crystal, case, theory, remark, result
antipolar orthorhombic (Pbca) Hf0.5Zr0.5O2 doped with 6.25 cat.% Ti, "clamped to the polar phase's (001) plane at -3% biaxial strain, in its own lowest orientation, one quasi-random Hf15Zr15Ti2O64 cell", r²SCAN+rVV10, -, "cell volume normalised by the number of cation sites 32.57 Å^3; average in-plane normal stress, (σ1 + σ2)/2, tension positive -3.3 GPa"
"antipolar orthorhombic HfO2 (space group Pbca) in which lanthanum and yttrium substitute for 6.25% and 6.25% of the cations, respectively, and 3.12% of the oxygen sites are left empty to compensate", "stress-free, one quasi-random Hf28La2Y2O62 cell", r²SCAN+rVV10, -, cell volume normalised by the number of cation sites 34.09 Å^3
"La,Gd-codoped polar orthorhombic (Pca2_1) ZrO2 with La on 3.12% and Gd on 3.12% of the cation sites and compensating vacancies on 1.56% of the O sites", "stress-free, one quasi-random Zr30LaGdO63 cell, lowest unconstrained path found for polarization reversal in 32 formula units", r²SCAN+rVV10, 4f levels left out, volume per cation at the transition state 34.50 Å^3; calculated band gap (at the transition state) 4.05 eV
planar-constrained hexagonal h-GaN with 8.33% of the cations replaced by Zn and 4.17% by Ta, "stress-free, one quasi-random Ga42Zn4Ta2N48 cell", r²SCAN+rVV10, -, cell volume normalised by the number of cation sites 22.50 Å^3; ratio of lattice constants c/a 1.425
"layered hexagonal AlN doped with 16.7 cat% Yb, held flat", "stress-free, one quasi-random Al40Yb8N48 cell", r²SCAN+rVV10, -, cell volume normalised by the number of cation sites 21.50 Å^3; ratio of lattice constants c/a 1.278
"Gd,Ti-codoped polar orthorhombic (Pca2_1) ZrO2 with Gd on 6.25% and Ti on 3.12% of the cation sites and compensating vacancies on 1.56% of the O sites", "stress-free, one quasi-random Zr29Gd2TiO63 cell", r²SCAN+rVV10, -, cell volume normalised by the number of cation sites 34.26 Å^3; mean displacement of the anions along the polar axis from the cubic fluorite positions 0.261 Å
germanium-doped wurtzite Al0.75Sc0.25N (12.5% of the cation sites) with 4.17% compensating cation vacancies, "stress-free, one quasi-random Al28Sc12Ge6N48 cell, uniform polarization reversal through the layered hexagonal structure", r²SCAN+rVV10, -, volume per cation at the transition state 21.53 Å^3; c/a at the transition state 1.268; calculated band gap (at the transition state) 2.54 eV
rock-salt Al0.67Sc0.33N doped with 16.7 at.% In (cation basis), "stress-free, one quasi-random Al24Sc16In8N48 cell", r²SCAN+rVV10, -, cell volume normalised by the number of cation sites 20.19 Å^3
Ga-doped wurtzite Al0.75Sc0.25N with Ga on 33.3% of cation sites, "stress-free, one quasi-random Al20Ga16Sc12N48 cell", r²SCAN+rVV10, -, "cell volume normalised by the number of cation sites 23.14 Å^3; ratio of lattice constants c/a 1.574; average internal cell parameter u, in units of c 0.3865"
"Pca2₁ ZrO2 with 6.25% Sc on cation sites, compensated by vacancies on 1.56% of O sites", "clamped to the polar phase's (111) plane at +3% biaxial strain, in its own lowest orientation, one quasi-random Zr30Sc2O63 cell", r²SCAN+rVV10, the best-oriented polar phase is strongly distorted, "cell volume normalised by the number of cation sites 34.95 Å^3; average in-plane normal stress, (σ1 + σ2)/2, tension positive 7.2 GPa"
HfO2 (Pca2₁) doped with Si at 6.25% of the cation sublattice, "clamped to the polar phase's (001) plane at -2% biaxial strain, in its own lowest orientation, one quasi-random Hf30Si2O64 cell", r²SCAN+rVV10, -, "cell volume normalised by the number of cation sites 32.08 Å^3; mean displacement of the anions along the polar axis from the cubic fluorite positions 0.254 Å; average in-plane normal stress, (σ1 + σ2)/2, tension positive -8.5 GPa"
wurtzite-structure AlN containing 16.7 at.% zinc and 8.33 at.% vanadium relative to total cations, "stress-free, one quasi-random Al36Zn8V4N48 cell, lowest unconstrained path found for polarization reversal in 48 formula units", r²SCAN+rVV10, -, volume per cation at the transition state 21.76 Å^3; c/a at the transition state 1.612; calculated band gap (at the transition state) 0.64 eV
"cation–anion codoped Pca2₁ HfO2 (Gd on 3.12% of cation sites, F on 1.56% of anion sites)", "stress-free, one quasi-random Hf31GdO63F cell, uniform polarization reversal through the tetragonal structure", r²SCAN+rVV10, 4f levels left out, volume per cation at the transition state 33.38 Å^3; calculated band gap (at the transition state) 5.21 eV
wurtzite Al0.67Sc0.33N with Y on 8.33% of the cation sites, "(0001) film at -1% biaxial strain, one quasi-random Al28Sc16Y4N48 cell, lowest unconstrained path found for polarization reversal in 48 formula units", r²SCAN+rVV10, -, volume per cation at the transition state 24.26 Å^3; c/a at the transition state 1.568; calculated band gap (at the transition state) 3.26 eV
ZrO2 (Pca2₁) doped with Si at 6.25% of the cation sublattice, "clamped to the polar phase's (111) plane at -1% biaxial strain, in its own lowest orientation, one quasi-random Zr30Si2O64 cell", r²SCAN+rVV10, -, "cell volume normalised by the number of cation sites 33.49 Å^3; average in-plane normal stress, (σ1 + σ2)/2, tension positive -3.9 GPa"
"Pca2₁ HfO2 with 6.25% Gd on cation sites, compensated by vacancies on 1.56% of O sites", "(111) film at -3% biaxial strain, one quasi-random Hf30Gd2O63 cell", r²SCAN+rVV10, -, "cell volume normalised by the number of cation sites 32.48 Å^3; mean displacement of the anions along the polar axis from the cubic fluorite positions 0.283 Å; average in-plane normal stress, (σ1 + σ2)/2, tension positive -12.9 GPa"
planar-constrained hexagonal h-GaN with 12.5% of the cations replaced by Ca and 12.5% by Si, "stress-free, one quasi-random Ga36Ca6Si6N48 cell", r²SCAN+rVV10, -, cell volume normalised by the number of cation sites 22.69 Å^3; ratio of lattice constants c/a 1.358
"Pca2₁ ZrO2 with 9.38% Zn on cation sites, compensated by vacancies on 4.69% of O sites", "stress-free, one quasi-random Zr29Zn3O61 cell, uniform polarization reversal with oxygen crossing the cation planes, through Pbcm", r²SCAN+rVV10, -, volume per cation at the transition state 33.40 Å^3; calculated band gap (at the transition state) 3.49 eV
wurtzite-structure AlN containing 16.7 at.% magnesium and 8.33 at.% tantalum relative to total cations, "(0001) film at 0% biaxial strain, one quasi-random Al36Mg8Ta4N48 cell", r²SCAN+rVV10, -, "cell volume normalised by the number of cation sites 21.99 Å^3; ratio of lattice constants c/a 1.580; average internal cell parameter u, in units of c 0.3846; average in-plane normal stress, (σ1 + σ2)/2, tension positive 0.0 GPa"
"wurtzite GaN with substitutional Ca on 6.25% of cations, charge-compensated by N vacancies on 2.08% of the N sublattice", "stress-free, one quasi-random Ga45Ca3N47 cell, lowest unconstrained path found for polarization reversal in 48 formula units", r²SCAN+rVV10, -, volume per cation at the transition state 23.81 Å^3; c/a at the transition state 1.636; calculated band gap (at the transition state) 1.33 eV
silicon-doped wurtzite Al0.75Sc0.25N (6.25% of the cation sites) with 2.08% compensating cation vacancies, "(0001) film at +1% biaxial strain, one quasi-random Al32Sc12Si3N48 cell", r²SCAN+rVV10, -, "cell volume normalised by the number of cation sites 22.52 Å^3; ratio of lattice constants c/a 1.523; average internal cell parameter u, in units of c 0.3972; average in-plane normal stress, (σ1 + σ2)/2, tension positive 3.4 GPa"
Hf0.5Zr0.5O2 (Pca2₁) doped with Ti at 12.5% of the cation sublattice, "stress-free, one quasi-random Hf14Zr14Ti4O64 cell, uniform polarization reversal with the polar and spacer layers swapping roles", r²SCAN+rVV10, another path to the same state is lower, volume per cation at the transition state 34.90 Å^3; calculated band gap (at the transition state) 3.75 eV
polar orthorhombic (Pca21) ZrO2 with Ta on 12.5% of the cation sites and N on 6.25% of the anion sites, "stress-free, one quasi-random Zr28Ta4O60N4 cell, uniform polarization reversal through the tetragonal structure", r²SCAN+rVV10, -, volume per cation at the transition state 33.75 Å^3; calculated band gap (at the transition state) 3.78 eV
wurtzite-structure GaN containing 4.17 at.% magnesium and 4.17 at.% zirconium relative to total cations, "stress-free, one quasi-random Ga44Mg2Zr2N48 cell", r²SCAN+rVV10, -, "cell volume normalised by the number of cation sites 23.04 Å^3; ratio of lattice constants c/a 1.620; average internal cell parameter u, in units of c 0.3780"